r2SCAN+D4+SOC run on In6Ga2TeSe7 [#8], 2D form, N = 2 layers (remark: doubtful) finished: electron affinity χ = 4.18 eV
HSE06 run on Sr2LuBiO6 (0 1 0) [#14], 5.9 Å thick layer finished: electron affinity χ = 3.17 eV
HSEsol run on ErSeO3Cl [Pnma], (010) surface, 10.4 Å film finished: electron affinity χ = 3.06 eV
r2SCAN+rVV10 run on cesium tetrachloroaluminate (1 0 0) [#62], 5.8 Å thick layer finished: electron affinity χ = 1.51 eV
HISS run on ordered Mg0.5Cd0.5S (1 0 0) [#115], 6.1 Å thick layer finished: electron affinity χ = 3.22 eV
HISS run on RaBe2P2 (1 0 0) [#139], 7.5 Å thick layer finished: electron affinity χ = 3.57 eV
r2SCAN run on Cu2InAlSe4 (1 0 0) [#121], 5.7 Å thick layer finished: electron affinity χ = 4.01 eV
WC run on SrCu2Se2 (11-20) [#164], 10.3 Å thick layer finished: electron affinity χ = 3.05 eV